First-principles data

an extra Ar atom in amorphous Ta4N5 (mean over cells, at the most stable site) was studied in r2SCAN (remark: a most stable site has a host atom moved to another place, and a lower one may have been missed; a learned potential made the glass), where its Ar–host nearest-neighbor distance equals 2.58 Å and its first-shell coordination number of Ar equals 9.
Within r2SCAN, an extra Ar atom in amorphous TiN (mean over cells, at the most stable site) (remark: a most stable site has a host atom moved to another place, and a lower one may have been missed; a learned potential made the glass) is found to have an Ar–host nearest-neighbor distance of 2.56 Å and a first-shell coordination number of Ar of 8.5.